Computed values

Q: What does SevenNet-l3i5 (machine-learned potential) give for SrBaPb2S6 in I-42m?
A: The energy of formation is -0.93 eV per atom.

Q: What does PET-OMat-S (machine-learned potential) give for monoclinic In7GaAs6Sb2 in Pm?
A: The lowest optical phonon at the zone centre (negative if imaginary) is 36.46 cm⁻¹.